First-principles data

Task: estimate the r2SCAN+rVV10 result for rutile SnO2(110) after hydroxylation to 4.7 terminal and 4.7 bridging OH per nm² and Br exchange of 7.0 OH per nm² (1.29 nm² cell) (remark: sensitive to the slab's thickness).
Answer: mean atoms-in-molecules (AIM) charge by Bader partitioning for added Br with Sn coordination number 1 -0.51 e and mean bonded Br-Sn interatomic distance, added Br attached to 1 Sn 2.534 Å

Q: What does r2SCAN+rVV10 give for Ru(0001) with O preadsorbed in 25% of the hcp hollows (2×2) after an uptake of 15.9 × 10¹⁴ Cl atoms/cm² (1.01 nm² cell) (remark: a rebuilt layer, which a real surface needn't reach)?
A: The mean atoms-in-molecules (AIM) charge by Bader partitioning for added Cl with Ru coordination number 1 is -0.38 e and the mean bonded Cl-Ru interatomic distance, added Cl attached to 1 Ru is 2.250 Å.

Q: What does r2SCAN+rVV10 give for initially bare Rh(100), after adsorbing 7.0 S per nm² (1.15 nm² cell) (remark: its electronic state is in doubt; r2SCAN+rVV10's magnetism here may be an artefact)?
A: The mean atoms-in-molecules (AIM) charge by Bader partitioning for added S with Rh coordination number 4 is -0.31 e and the mean bonded S-Rh interatomic distance, added S attached to 4 Rh is 2.317 Å.

Task: estimate the r2SCAN+rVV10 result for initially bare ZrN(100), after adsorbing 1.2 I per nm² (0.84 nm² cell).
Answer: mean atoms-in-molecules (AIM) charge by Bader partitioning for added I with Zr coordination number 1 -0.72 e and mean bonded I-Zr interatomic distance, added I attached to 1 Zr 2.908 Å

Q: What does r2SCAN+rVV10 give for 4H-polytype SiC(000-1) with a single H on each top C atom, after it has adsorbed 3.1 HF per nm² (0.98 nm² cell) (remark: a rebuilt layer, which a real surface needn't reach; on the hexagonally stacked one of this polytype's two terraces)?
A: The mean atoms-in-molecules (AIM) charge by Bader partitioning for added H with C coordination number 1 is -0.02 e and the mean bonded H-C interatomic distance, added H attached to 1 C is 1.081 Å.

Q: What does r2SCAN+rVV10 give for Ge(100)-(2×1), with one H on each dimer atom, after adsorbing 4.7 HCl per nm² (1.28 nm² cell) (remark: a rebuilt layer, which a real surface needn't reach)?
A: The mean atoms-in-molecules (AIM) charge by Bader partitioning for added H with Ge coordination number 1 is -0.30 e and the mean bonded H-Ge interatomic distance, added H attached to 1 Ge is 1.524 Å.

Task: estimate the r2SCAN+rVV10 result for anatase TiO2(001) with 0.8 HF per nm² adsorbed on the clean surface (1.28 nm² cell) (remark: a rebuilt layer, which a real surface needn't reach; the starting surface has a lower form).
Answer: mean atoms-in-molecules (AIM) charge by Bader partitioning for added H with O coordination number 1 0.61 e and mean bonded H-O interatomic distance, added H attached to 1 O 0.967 Å

Q: What does r2SCAN+rVV10 give for initially bare α-Al2O3(1-102), after replacing 4.1 O per nm² by 2 Cl each (1.22 nm² cell) (remark: a rebuilt layer, which a real surface needn't reach)?
A: The mean atoms-in-molecules (AIM) charge by Bader partitioning for added Cl with Al coordination number 2 is -0.83 e and the mean bonded Cl-Al interatomic distance, added Cl attached to 2 Al is 2.343 Å.

Task: estimate the r2SCAN+rVV10 result for hexagonal La2O3(0001) + 3.3 HCl/nm² (adsorbed on the bare surface) (1.20 nm² cell) (remark: a rebuilt layer, which a real surface needn't reach).
Answer: mean atoms-in-molecules (AIM) charge by Bader partitioning for added H with O coordination number 1 0.57 e and mean bonded H-O interatomic distance, added H attached to 1 O 0.963 Å

Task: estimate the r2SCAN+rVV10 result for β-Si3N4(0001) terminated with 6.0 NH2 and 6.0 NH per nm², at an adsorbed HF coverage of 5.3 per nm² (1.50 nm² cell).
Answer: mean atoms-in-molecules (AIM) charge by Bader partitioning for added F with Si coordination number 1 -0.89 e and mean bonded F-Si interatomic distance, added F attached to 1 Si 1.604 Å

Task: estimate the r2SCAN+rVV10 result for diamond(111), with one H on each top C atom, after adsorbing 13.7 H per nm² (0.88 nm² cell) (remark: a rebuilt layer, which a real surface needn't reach).
Answer: mean atoms-in-molecules (AIM) charge by Bader partitioning for added H with C coordination number 1 -0.02 e and mean bonded H-C interatomic distance, added H attached to 1 C 1.094 Å

Task: estimate the r2SCAN+rVV10 result for the hydroxylated (111) surface of MgO bearing 13.1 bridging OH groups per nm², following uptake of 2.2 HCl molecules per nm² (0.92 nm² cell).
Answer: mean atoms-in-molecules (AIM) charge by Bader partitioning for added H with Cl coordination number 1 0.41 e and mean bonded H-Cl interatomic distance, added H attached to 1 Cl 1.407 Å